{"compound": "Heusler Ru₂MnSi", "method": "r2SCAN meta-GGA", "crystal cohesive energy [eV atom⁻¹]": 5.68}
{"compound": "HT-lithium cobalt oxide", "method": "r2SCAN meta-GGA", "crystal cohesive energy [eV atom⁻¹]": 4.73}
{"compound": "rutile iron(II) fluoride", "method": "r2SCAN meta-GGA", "crystal cohesive energy [eV atom⁻¹]": 4.51, "lab value": "cohesive energy 4.29 eV per atom (heats of formation)"}
{"compound": "cubic perovskite cesium tin chloride", "method": "r2SCAN+rVV10", "crystal cohesive energy [eV atom⁻¹]": 3.33}
{"compound": "α-antimony tetroxide", "method": "r2SCAN meta-GGA", "crystal cohesive energy [eV atom⁻¹]": 4.24, "lab value": "SbO2 (phase not stated): cohesive energy 4.1853 eV per atom (0 K)"}
{"compound": "α-cadmium sulfate", "space_group": "Pmn2₁", "method": "r2SCAN meta-GGA", "crystal cohesive energy [eV atom⁻¹]": 4.10}
{"compound": "Sn2P2Se6", "space_group": "P21/c", "method": "r2SCAN meta-GGA", "remark": "it relaxed far from the starting structure", "crystal cohesive energy [eV atom⁻¹]": 3.13}
{"compound": "AgVO₂(IO₃)₂", "space_group": "Pccn", "method": "r2SCAN meta-GGA", "crystal cohesive energy [eV atom⁻¹]": 3.65}
{"compound": "rock-salt potassium hydride", "system": "geometry: r2SCAN", "method": "AFQMC", "crystal cohesive energy [eV atom⁻¹]": 1.88, "lab value": "cohesive energy 1.89 eV per atom"}
{"compound": "Zr-Ir-Sn compound ZrIrSn", "space_group": "P6̄2c", "method": "r2SCAN+rVV10", "crystal cohesive energy [eV atom⁻¹]": 6.53}
{"compound": "hafnium silicide Hf₃Si₂", "space_group": "P4/mbm", "method": "r2SCAN meta-GGA", "crystal cohesive energy [eV atom⁻¹]": 6.57}
{"compound": "wüstite (iron(II) oxide)", "method": "r2SCAN+rVV10", "crystal cohesive energy [eV atom⁻¹]": 5.19, "lab value": "cohesive energy 932 kJ/mol (heats of formation)"}
{"compound": "Pb4FeSb6S14", "space_group": "P21/c", "method": "r2SCAN+rVV10", "crystal cohesive energy [eV atom⁻¹]": 3.54}
{"compound": "CaFeSi₂O₆", "space_group": "C2/c", "method": "r2SCAN+rVV10", "crystal cohesive energy [eV atom⁻¹]": 6.24}
{"compound": "nickel phosphorus trisulfide", "space_group": "C2/m", "method": "r2SCAN meta-GGA", "crystal cohesive energy [eV atom⁻¹]": 3.80}
{"compound": "CuFeSe2", "space_group": "P-42m", "method": "r2SCAN meta-GGA", "crystal cohesive energy [eV atom⁻¹]": 3.79}
{"compound": "fcc lead", "method": "r2SCAN+rVV10", "crystal cohesive energy [eV atom⁻¹]": 3.10, "lab value": "cohesive energy 2.03 eV per atom (fcc)"}
{"compound": "ytterbium silver germanide YbAgGe", "space_group": "P6̄2m", "method": "r2SCAN+rVV10", "crystal cohesive energy [eV atom⁻¹]": 3.75}
{"compound": "Mn-Ir-Sn compound MnIrSn", "space_group": "F4̄3m", "system": "geometry: r2SCAN", "method": "RPA", "crystal cohesive energy [eV atom⁻¹]": 4.61}
{"compound": "cesium gadolinium cadmium selenide CsGdCdSe₃", "space_group": "Cmcm", "method": "r2SCAN+rVV10", "crystal cohesive energy [eV atom⁻¹]": 4.01}
{"compound": "cubic CaZrO3", "space_group": "Pm-3m", "method": "r2SCAN meta-GGA", "crystal cohesive energy [eV atom⁻¹]": 6.64}
{"compound": "half-Heusler HfPtSn", "method": "r2SCAN+rVV10", "crystal cohesive energy [eV atom⁻¹]": 6.51}
{"compound": "magnesium thiogallate", "space_group": "C2/c", "method": "r2SCAN+rVV10", "crystal cohesive energy [eV atom⁻¹]": 3.97}
{"compound": "niobium germanide Nb₅Ge₃", "space_group": "I4/mcm", "method": "r2SCAN+rVV10", "crystal cohesive energy [eV atom⁻¹]": 6.32}
{"compound": "galena (lead sulfide)", "space_group": "Fm3̄m", "method": "r2SCAN meta-GGA", "crystal cohesive energy [eV atom⁻¹]": 3.55, "lab value": "cohesive energy 137 kcal/mol"}
{"compound": "Pb₃Bi(PO₄)₃", "space_group": "Cc", "method": "r2SCAN meta-GGA", "crystal cohesive energy [eV atom⁻¹]": 4.97}
{"compound": "potassium tungstate", "space_group": "C2/m", "method": "r2SCAN meta-GGA", "crystal cohesive energy [eV atom⁻¹]": 5.38}
{"compound": "Na₂In₂GeS₆", "space_group": "Cc", "method": "r2SCAN meta-GGA", "crystal cohesive energy [eV atom⁻¹]": 3.51}
{"compound": "X2-yttrium orthosilicate", "space_group": "C2/c", "method": "r2SCAN meta-GGA", "crystal cohesive energy [eV atom⁻¹]": 7.04}
{"compound": "farringtonite Mg3(PO4)2", "space_group": "P21/c", "system": "on the r2SCAN structure", "method": "diffusion Monte Carlo", "crystal cohesive energy [eV atom⁻¹]": 5.49}
{"compound": "LiBaB₉O₁₅", "space_group": "R3̄c", "method": "r2SCAN+rVV10", "crystal cohesive energy [eV atom⁻¹]": 6.70}
{"compound": "cesium iodate", "space_group": "R3m", "method": "r2SCAN meta-GGA", "crystal cohesive energy [eV atom⁻¹]": 3.12}